Q: What does GGA-PBEsol give for CaCdGe (space group P-62m) (on the lattice of CaCdPb)?
A: The mean nearest-neighbour (NN) spacing is 3.021 Å and the ⟨d⟩ from the Ge site to its 9 NNs is 3.159 Å.

Task: estimate the DFT-LDA result for a freestanding sheet of ScTeCl (+3.6% uniaxial strain in its plane, at right angles to a shortest lattice vector, other dimensions held).
Answer: mean nearest-neighbour (NN) spacing 2.415 Å, out-of-plane distance between the outermost atoms 5.515 Å, shortest Te nearest-neighbour distance 2.781 Å and maximum first-shell bond length around tellurium 2.787 Å

Q: What does r²SCAN give for a freestanding sheet of CdTeMoO6 (+3% uniaxial strain in its plane, at right angles to a shortest lattice vector, other dimensions held)?
A: The mean nearest-neighbour (NN) spacing is 1.865 Å, the out-of-plane distance between the outermost atoms is 7.750 Å, the shortest O nearest-neighbour distance is 1.707 Å and the maximum first-shell bond length around oxygen is 1.888 Å.

Q: What does GGA-PBEsol give for LiAgTaNbO6 (space group #146) (+2% uniaxial strain along [1-100], other dimensions held)?
A: The mean nearest-neighbour (NN) spacing is 1.980 Å, the shortest Li nearest-neighbour distance is 2.192 Å and the maximum first-shell bond length around lithium is 2.271 Å.